Simulation summary

Task: estimate the PBE0-D3(BJ) result for the gas-phase reaction BiI → Bi + I (remark: spin-orbit coupling is treated only roughly).
Answer: r(Bi-I), leaving ligand, reactant geometry 2.767 Å, total Wiberg-Mayer bond index to the leaving ligand 1.15, relaxed force constant of the breaking bond 149 N/m, net Bader charge on the leaving group in the reactant -0.36 e and bond snapping energy (electronic, unrelaxed fragments) 234 kJ/mol